Computed values

| crystal | case | method | remark | base-10 logarithm of the rate constant for desorption of the intact molecule in s⁻¹ at 150 °C | base-10 logarithm of the rate constant for desorption of the intact molecule in s⁻¹ at 250 °C | base-10 logarithm of the rate constant for desorption of the intact molecule in s⁻¹ at 350 °C | base-10 logarithm of the rate constant for desorption of the intact molecule in s⁻¹ at 450 °C |
|---|---|---|---|---|---|---|---|
| methylated amorphous SiO2 (a model of SiOCH), with 2.8 Si-CH3 and 1.4 OH per nm², carrying the product of O-H* + Ru(tmm)(CO)3 → O-Ru(CO)3(tmm·H)* | H2 adsorbed, supercell area of 1.45 nm² | transition-state theory on HSE06-D3(BJ)//r²SCAN+rVV10 | not checked against measurements; one patch of a glass that a learned potential made; the precursor's own reaction is doubtful; the slab may have a lower form | 12.7 | 12.7 | 12.7 | 12.6 |